Simulation summary

At the the study of adsorption in HSE06 (starting from r2SCAN's structures) level, the (100) surface of chrysoberyl (beryllium aluminate) (slab: large) shows an OH adsorption energy (HSE06) of 0.82 eV. According to the study of adsorption in HSE06 (starting from r2SCAN's structures), the (110) surface of NaInSi2O6 clinopyroxene (slab: large) has an OH adsorption energy (HSE06) of 2.01 eV. At the the study of adsorption in HSE06 (starting from r2SCAN's structures) level, the (0001) surface of NiTiTeO6 (space group P312) (slab: large) shows an OH adsorption energy (HSE06) of 1.61 eV. According to the study of adsorption in HSE06 (starting from r2SCAN's structures), the (110) surface of sillenite-type bismuth silicon oxide (slab: large) has an OH adsorption energy (HSE06) of 1.64 eV. According to the study of adsorption in HSE06 (starting from r2SCAN's structures), the (100) surface of Mn2Cr(BO3)3 (space group C2/c) (slab: large) has an OH adsorption energy (HSE06) of 1.58 eV. At the the study of adsorption in HSE06 (starting from r2SCAN's structures) level, the (10-14) surface of rhombohedral RhBO3 (space group R-3c, #167) (slab: large) shows an OH adsorption energy (HSE06) of 0.65 eV. At the the study of adsorption in HSE06 (starting from r2SCAN's structures) level, the (110) surface of ZnNiMnO4 (space group P4122) (slab: large) shows an OH adsorption energy (HSE06) of 0.98 eV. At the the study of adsorption in HSE06 (starting from r2SCAN's structures) level, the (110) surface of Sr3LaMnCrO8 (space group Amm2) shows an OH adsorption energy (HSE06) of 0.29 eV. According to the study of adsorption in HSE06 (starting from r2SCAN's structures), the (001) surface of orthorhombic zirconium platinum germanide ZrPtGe (space group Pnma, #62) has an OH adsorption energy (HSE06) of -1.11 eV. According to the study of adsorption in HSE06 (starting from r2SCAN's structures), the (101) surface of anatase titanium dioxide (slab: large) has an OH adsorption energy (HSE06) of 2.64 eV. At the the study of adsorption in HSE06 (starting from r2SCAN's structures) level, the (0001) surface of rhombohedral NiGeO3 (space group R-3, #148) (slab: large) shows an OH adsorption energy (HSE06) of 1.41 eV. According to the study of adsorption in HSE06 (starting from r2SCAN's structures), the (010) surface of pyroxene-type BiGaO3 (slab: large) has an OH adsorption energy (HSE06) of 2.33 eV. At the the study of adsorption in HSE06 (starting from r2SCAN's structures) level, the (11-2) surface of double perovskite La2MgMnO6 (slab: large) shows an OH adsorption energy (HSE06) of 1.21 eV. At the the study of adsorption in HSE06 (starting from r2SCAN's structures) level, the (001) surface of monoclinic nickel manganese oxide NiMnO3 (space group C2/m, #12) shows an OH adsorption energy (HSE06) of 0.69 eV.